First-principles data

1. InGaZnO₄ (amorphous), Ga atom (with a share of the trapped electrons; neighbours O at 1.89, 1.92, 1.95 and 1.96 Å; nearest metal In at 2.62 Å; 1.95 Å from the defect) at an O vacancy (charge 0; the missing O was bonded to 2 In and 2 Ga; nearest metals In at 1.6 Å, Ga at 2.0 Å, Ga at 2.4 Å, In at 2.6 Å and Zn at 2.9 Å): DFT (r2SCAN) (remark: not checked against measurements; a learned potential made the glass; with the core hole its sign may differ) Ga 1s binding energy shift without final-state effects, relative to the Ga average in the defect-free film 0.28 eV, Ga 1s BE shift (initial state only, same atom, defective minus pristine) 0.39 eV